According to r2SCAN, YAl3C3 (space group P63/mmc) has a hole mass (in the ab plane) of 1.0 m_e and a hole mass (along c) of 0.16 m_e.
At the r2SCAN level, Sr3Tl2Pb (space group #65) shows a colour CIELAB (L*) of 81, a colour CIELAB (a*) of 12, a colour CIELAB (b*) of 6 and a colour CIELAB (C*) of 13.
According to r2SCAN, Hf2Ta2AlC3 (space group #194) has a nearest neighbours (Ta–C) of 2.18 Å, a nearest neighbours (Hf–C) of 2.27 Å and a nearest neighbours (Ta–Al) of 2.85 Å.
According to r²SCAN+rVV10, Cu2HgI3Cl (space group #8) has an energy above hull of 33 meV/atom, a cohesive energy of 2.44 eV/atom, a density of 5.82 g/cm³ and a formation energy with spin-orbit coupling of -0.339 eV/atom.